* La2AgP2O in C2/m, N substitutional on O (N_O): r²SCAN with HSE06 band edges (0/−1) thermodynamic transition level above the valence band edge 0.01 eV, (0/−1) thermodynamic transition level below the conduction band edge 0.56 eV
* low-temperature monoclinic BiPO4, C substitutional on O (C_O), reduced coordinates (0.35, 0.6, 0.04), position 4e: r²SCAN with HSE06 band edges (remark: further charges may be stable) unpaired electron count at charge +4 0.00, unpaired electron count at charge 0 0.00, unpaired electron count at charge -1 1, unpaired electron count at charge -2 0.00
* Sc2Te3 in Fddd, (010) surface, ending in Sc2Te3 over Sc2Te3, from the bulk band edges: HSE06 electron affinity 4.44 eV
* Cu2MgSnSe4 in I-4, (110) surface, ending in Se over CuSn: r²SCAN electron work function 5.18 eV